First-principles data

With LDA on r2SCAN geometries, we obtain for the antiphase boundary on (110) in AlAs [F-43m] (after sliding sideways from the ideal structure, with 2×10²⁰ free holes per cm³) (remark: not checked against measurements) a planar fault energy of 848 mJ/m².